Simulation summary

r²SCAN with semicore states predicts that an O atom (bonded to 1 In and 2 Ga at 1.84 to 2.05 Å) in amorphous In-Ga-O with In:Ga = 1:5 (non-defective cell, melt-quench realization 5) (remark: such values missed their lab check; a learned potential made the glass) has an electric quadrupole coupling constant C_Q of the O-17 nucleus of 5.45 MHz.
r2SCAN predicts that an O atom (bonded to 1 Ga and 3 Zn; 2.74 Å from the defect) at an O vacancy holding two H (charge +2; as one H on metal and a hydroxyl; the missing O was bonded to 2 Ga and 1 Zn; nearest metals Ga at 1.7 Å, Zn at 2.0 Å, Ga at 2.9 Å, Zn at 3.0 Å and Ga at 3.3 Å) in amorphous Ga-Zn-O with Ga:Zn = 1:5 (remark: such values missed their lab check; a learned potential made the glass) has an electric quadrupole coupling constant C_Q of the O-17 nucleus of 2.45 MHz and an asymmetry parameter of the nuclear quadrupole interaction of 0.11.
HSE06 on r²SCAN geometries predicts that an O atom (bonded to 3 In; 3.07 Å from the defect) at an O vacancy holding one H (charge -1; as H on metal; the missing O was bonded to 3 In; nearest metals In at 1.8 Å, In at 2.2 Å, In at 2.2 Å, In at 2.9 Å and In at 3.6 Å) in amorphous In-Ga-Zn oxide (In:Ga:Zn = 10:1:1) (remark: such values missed their lab check; a learned potential made the glass; it may ionize in a larger cell; metals trap two of the electrons, and in HSE06 such forms are almost never as stable as charge +1) has an electric quadrupole coupling constant C_Q of the O-17 nucleus of 4.09 MHz.
r2SCAN predicts that an O atom (bonded to 3 In and 1 Ga; 3.22 Å from the defect) at interstitial H (charge +1; as a hydroxyl; nearest metals In at 2.6 Å, In at 2.7 Å, In at 2.7 Å, Ga at 2.8 Å and In at 3.0 Å) in In-Ga-Zn oxide (amorphous, 3:2:1 metal atomic ratio) (remark: such values missed their lab check; a learned potential made the glass) has an electric quadrupole coupling constant C_Q of the O-17 nucleus of -2.34 MHz and an asymmetry parameter of the nuclear quadrupole interaction of 0.58.
HSE06 on r²SCAN geometries gives an O atom (bonded to 2 In, 1 Ga and 1 Zn; 2.85 Å from the defect) at an O vacancy with two H 3.6 and 3.9 Å away (charge +2; as one H on metal and a hydroxyl; the missing O was bonded to 1 In and 3 Zn; the metals nearest to the vacant site are Zn at 1.7 Å, Zn at 2.2 Å, Zn at 2.2 Å, In at 2.5 Å and Zn at 3.0 Å) in In-Ga-Zn oxide (amorphous, 2:1:3 metal atomic ratio) (remark: such values missed their lab check; a learned potential made the glass) an electric quadrupole coupling constant C_Q of the O-17 nucleus of 1.45 MHz.
LAK on r²SCAN geometries gives an O atom (bonded to 2 Ga and 1 Zn; 1.61 Å from the defect) at interstitial H (charge -1; as a hydroxyl; nearest metals Ga at 2.4 Å, Ga at 2.5 Å, Ga at 2.5 Å, Ga at 2.6 Å and Zn at 2.6 Å) in amorphous Ga-Zn-O with Ga:Zn = 5:1 (remark: such values missed their lab check; a learned potential made the glass; metals trap two of the electrons; includes a lasting rearrangement of the glass) an electric quadrupole coupling constant C_Q of the O-17 nucleus of 4.00 MHz.
LAK on r²SCAN geometries gives an O atom (bonded to 3 Ga; 2.95 Å from the defect) at interstitial H (charge -1; as H on metal; nearest metals Ga at 1.6 Å, Ga at 2.0 Å, Ga at 3.1 Å, Ga at 3.6 Å and Ga at 3.6 Å) in glassy Ga₂O₃ (remark: such values missed their lab check; a learned potential made the glass; usually not the lowest form at this charge) an electric quadrupole coupling constant C_Q of the O-17 nucleus of 4.71 MHz.
LAK on r²SCAN geometries predicts that an O atom (bonded to 1 Ga and 3 Zn; 3.56 Å from the defect) at interstitial H (charge -1; as a hydroxyl; nearest metals Ga at 2.4 Å, Zn at 2.5 Å, Zn at 2.5 Å, Zn at 2.7 Å and Zn at 2.7 Å) in amorphous Ga-Zn-O with Ga:Zn = 1:2 (remark: such values missed their lab check; a learned potential made the glass; metals trap two of the electrons, and in HSE06 such forms are almost never as stable as charge +1; includes a lasting rearrangement of the glass) has an electric quadrupole coupling constant C_Q of the O-17 nucleus of 2.12 MHz.
r2SCAN gives an O atom (bonded to 1 In, 1 Ga and 1 Zn; 3.54 Å from the defect) at an O vacancy holding one H (charge +1; as H on metal; the missing O was bonded to 1 In, 1 Ga and 1 Zn; nearest metals Ga at 2.1 Å, Zn at 2.1 Å, In at 2.7 Å, Ga at 2.7 Å and Zn at 3.1 Å) in In-Ga-Zn oxide (amorphous, 1:4:1 metal atomic ratio) (remark: such values missed their lab check; a learned potential made the glass; the sign means little, as η is near 1) an electric quadrupole coupling constant C_Q of the O-17 nucleus of 5.24 MHz and an asymmetry parameter of the nuclear quadrupole interaction of 0.99.
LAK on r²SCAN geometries predicts that an O atom (bonded to 2 In, 1 Ga and 1 Zn; 3.84 Å from the defect) at an O vacancy holding one H (charge -1; as H on metal; the missing O was bonded to 1 In, 1 Ga and 2 Zn; nearest metals Zn at 1.3 Å, Ga at 1.9 Å, Zn at 1.9 Å, In at 2.6 Å and Ga at 3.2 Å) in amorphous InGaZnO₄ quenched at 3 K/ps (remark: such values missed their lab check; a learned potential made the glass; it may ionize in a larger cell; metals trap two of the electrons, and in HSE06 such forms are almost never as stable as charge +1) has an electric quadrupole coupling constant C_Q of the O-17 nucleus of -2.13 MHz.
HSE06 on r²SCAN geometries gives an O atom (bonded to 4 In; 3.19 Å from the defect) at an O vacancy holding one H (charge -1; as H on metal; the missing O was bonded to 4 In; nearest metals In at 1.7 Å, In at 2.3 Å, In at 2.4 Å, In at 2.7 Å and In at 3.2 Å) in amorphous In-Ga-O with In:Ga = 3:1 (remark: such values missed their lab check; a learned potential made the glass; it may ionize in a larger cell; metals trap two of the electrons, and in HSE06 such forms are almost never as stable as charge +1) an electric quadrupole coupling constant C_Q of the O-17 nucleus of 3.78 MHz.
LAK on r²SCAN geometries gives an O atom (bonded to 3 In; 1.91 Å from the defect) at interstitial H (charge +1; as a hydroxyl; nearest metals In at 2.4 Å, In at 2.6 Å, Zn at 2.8 Å, In at 2.8 Å and In at 2.8 Å) in amorphous In-Zn-O with In:Zn = 5:1 (remark: such values missed their lab check; a learned potential made the glass) an electric quadrupole coupling constant C_Q of the O-17 nucleus of -1.73 MHz.
LAK on r²SCAN geometries predicts that an O atom (bonded to 3 Ga; 2.63 Å from the defect) at an O vacancy holding one H (charge -1; as H on metal; the missing O was bonded to 2 Ga and 1 Zn; nearest metals Ga at 1.2 Å, Ga at 1.7 Å, Zn at 2.7 Å, Ga at 3.5 Å and Zn at 3.6 Å) in amorphous Ga-Zn-O with Ga:Zn = 1:1 (remark: such values missed their lab check; a learned potential made the glass; metals trap two of the electrons) has an electric quadrupole coupling constant C_Q of the O-17 nucleus of 5.05 MHz.
HSE06 on r²SCAN geometries predicts that an O atom (bonded to 1 In and 2 Ga; 2.20 Å from the defect) at interstitial H (charge +1; as a hydroxyl; nearest metals In at 2.6 Å, In at 2.6 Å, In at 2.8 Å, Ga at 2.8 Å and Ga at 3.0 Å) in amorphous In-Ga-O with In:Ga = 2:1 (remark: such values missed their lab check; a learned potential made the glass) has an electric quadrupole coupling constant C_Q of the O-17 nucleus of 5.24 MHz.
r2SCAN gives an O atom (bonded to 2 In and 1 Ga; 3.83 Å from the defect) at interstitial H (charge +1; as a hydroxyl; nearest metals Ga at 2.4 Å, Zn at 2.6 Å, In at 3.0 Å, Ga at 3.1 Å and Zn at 3.3 Å) in In-Ga-Zn oxide (amorphous, 1:3:2 metal atomic ratio) (remark: such values missed their lab check; a learned potential made the glass) an electric quadrupole coupling constant C_Q of the O-17 nucleus of 5.61 MHz and an asymmetry parameter of the nuclear quadrupole interaction of 0.13.
LAK on r²SCAN geometries gives an O atom (of a hydroxyl; neighbours Ga at 1.87 Å (which has 4 O), Zn at 2.10 Å (5 O); H at 0.985 Å; 0.98 Å from the defect) at interstitial H (charge +1; as a hydroxyl; nearest metals Ga at 2.4 Å, Ga at 2.8 Å, Ga at 2.8 Å, Zn at 2.8 Å and Ga at 2.9 Å) in In-Ga-Zn oxide (amorphous, 1:2:1 metal atomic ratio) (remark: such values missed their lab check; a learned potential made the glass; includes a lasting rearrangement of the glass; the sign means little, as η is near 1) an electric quadrupole coupling constant C_Q of the O-17 nucleus of 5.28 MHz and an asymmetry parameter of the nuclear quadrupole interaction of 0.94.
r²SCAN with semicore states gives an O atom (bonded to 4 In at 2.06 to 2.35 Å) (the higher in coupling of 2 such) in amorphous In-Ga-Zn oxide (In:Ga:Zn = 4:1:1) (defect-free, quenched sample 5) (remark: such values missed their lab check; a learned potential made the glass) an electric quadrupole coupling constant C_Q of the O-17 nucleus of -1.58 MHz.
LAK on r²SCAN geometries predicts that an O atom (bonded to 1 In and 3 Zn; 3.75 Å from the defect) at interstitial H (charge +1; as a hydroxyl; nearest metals Zn at 2.5 Å, Zn at 2.6 Å, Zn at 2.6 Å, In at 2.6 Å and In at 2.8 Å) in amorphous In-Zn-O with In:Zn = 1:1 (remark: such values missed their lab check; a learned potential made the glass; the sign means little, as η is near 1) has an electric quadrupole coupling constant C_Q of the O-17 nucleus of -1.66 MHz.
HSE06 on r²SCAN geometries gives an O atom (bonded to 2 Ga and 1 Zn; 2.81 Å from the defect) at an O vacancy holding one H (charge +1; as H on metal; the missing O was bonded to 2 Ga and 1 Zn; nearest metals Ga at 1.9 Å, Zn at 2.0 Å, Ga at 2.5 Å, Ga at 2.5 Å and Zn at 3.5 Å) in amorphous Ga-Zn-O with Ga:Zn = 2:1 (remark: such values missed their lab check; a learned potential made the glass; includes a lasting rearrangement of the glass) an electric quadrupole coupling constant C_Q of the O-17 nucleus of 5.25 MHz.
LAK on r²SCAN geometries gives an O atom (bonded to 5 Zn; 2.78 Å from the defect) at an O vacancy (charge 0; the missing O was bonded to 4 Zn; nearest metals Zn at 1.4 Å, Zn at 1.6 Å, Zn at 1.7 Å, Zn at 2.3 Å and Zn at 3.1 Å) in amorphous In-Zn oxide (In:Zn = 1:2) (remark: such values missed their lab check; a learned potential made the glass) an electric quadrupole coupling constant C_Q of the O-17 nucleus of -1.48 MHz.
HSE06 on r²SCAN geometries predicts that an O atom (bonded to 3 In; 3.16 Å from the defect) at interstitial H (charge -1; as H on metal; nearest metals Ga at 1.7 Å, Ga at 2.0 Å, In at 3.1 Å, In at 3.1 Å and In at 3.3 Å) in amorphous In-Ga oxide (In:Ga = 1:1) (remark: such values missed their lab check; a learned potential made the glass; usually not the lowest form at this charge) has an electric quadrupole coupling constant C_Q of the O-17 nucleus of 6.38 MHz.
LAK on r²SCAN geometries predicts that an O atom (bonded to 3 In and 1 Ga at 1.87 to 2.47 Å) in amorphous In-Ga oxide (In:Ga = 1:2) (defect-free, quenched sample 5) (remark: such values missed their lab check; a learned potential made the glass) has an electric quadrupole coupling constant C_Q of the O-17 nucleus of 2.27 MHz.
r2SCAN predicts that an O atom (bonded to 2 In and 2 Zn; 3.41 Å from the defect) at an O vacancy (charge +2; the missing O was bonded to 1 In and 3 Zn; nearest metals Zn at 2.1 Å, Zn at 2.1 Å, In at 2.5 Å, Zn at 2.8 Å and In at 3.3 Å) in amorphous In-Zn oxide (In:Zn = 1:3) (remark: such values missed their lab check; a learned potential made the glass) has an electric quadrupole coupling constant C_Q of the O-17 nucleus of 2.63 MHz and an asymmetry parameter of the nuclear quadrupole interaction of 0.75.
LAK on r²SCAN geometries gives an O atom (bonded to 1 Ga and 2 Zn at 1.84 to 1.97 Å) in amorphous In-Ga-Zn oxide (In:Ga:Zn = 1:3:6) (defect-free, quenched sample 6) (remark: such values missed their lab check; a learned potential made the glass) an electric quadrupole coupling constant C_Q of the O-17 nucleus of 4.75 MHz.
r2SCAN predicts that an O atom (bonded to 3 In; to 4 In without the defect; 2.60 Å from the defect) at two interstitial H from a split H2 (charge 0; as one H on metal and a hydroxyl; the metals nearest to either H are In at 1.7 Å, In at 2.7 Å, In at 2.8 Å, In at 2.9 Å and In at 3.2 Å) in glassy In₂O₃ (remark: such values missed their lab check; a learned potential made the glass; includes a lasting rearrangement of the glass) has an electric quadrupole coupling constant C_Q of the O-17 nucleus of -3.13 MHz and an asymmetry parameter of the nuclear quadrupole interaction of 0.60.
LAK on r²SCAN geometries predicts that an O atom (bonded to 1 In and 2 Ga at 1.83 to 2.40 Å) in amorphous In-Ga-Zn oxide (In:Ga:Zn = 2:3:1) (defect-free, quenched sample 4) (remark: such values missed their lab check; a learned potential made the glass) has an electric quadrupole coupling constant C_Q of the O-17 nucleus of 3.94 MHz.
r²SCAN with semicore states predicts that an O atom (bonded to 1 In and 3 Zn at 1.97 to 2.14 Å) in amorphous In-Zn-O with In:Zn = 1:5 (non-defective cell, melt-quench realization 4) (remark: such values missed their lab check; a learned potential made the glass) has an electric quadrupole coupling constant C_Q of the O-17 nucleus of 3.86 MHz.